First-principles data

## Sc4PSe2S in P2/m, neutral S interstitial, 32-atom cell, from the pure elements
rMS-RPBEl results
remark: doubtful: it includes the strain energy of another functional's geometry
formation enthalpy: 2.6 eV

## Au2AgCuIn in R3m, (11-20) surface, 7.4 Å film
GGA-PBEsol results
work function φ: 4.4 eV